Computed values

| Formula | Space group | System | Method | Remark | Result |
|---|---|---|---|---|---|
| amorphous hydrogenated carbon (a-C:H) containing 36 at.% hydrogen (C96H54 model) | - | one He atom, at the bottleneck of a single glass model, 23-ring of C atoms, centered 1.66 Å from the nearest atom of the undeformed glass, closest gas–glass pair He–H at 1.74 Å | r²SCAN+rVV10 | not checked against measurements; the glass is a bond-switching model | energy barrier for permeation from the gas phase to the highest saddle point on the most favourable path through the glass 0.50 eV; diffusion energy barrier ΔE_diff (top of the easiest pathway through the glass, with the lowest-energy site as zero) 0.50 eV; zero-point vibrational energy correction to the permeation barrier height 0.06 eV |
| Mo | Im-3m, cubic | self-supporting film (orientation (110), thickness 2.9 nm), 13 atomic planes, ordered array of 7.1 N adatoms per nm² on the upper surface | r²SCAN | - | N height above the topmost atom of the film 1.02 angstrom; minimum distance between adsorbed N and its nearest Mo neighbor 1.95 angstrom |